Sn$_2$SiGeO$_6$ (C2/m) by MACE-MPA-0+D3(BJ) (machine-learned potential) (remark: doubtful: the cell and its end members may not have kept one structure) => energy of mixing from SnGeO3 and SnSiO3 in the Cmcm structure 8.332 meV/atom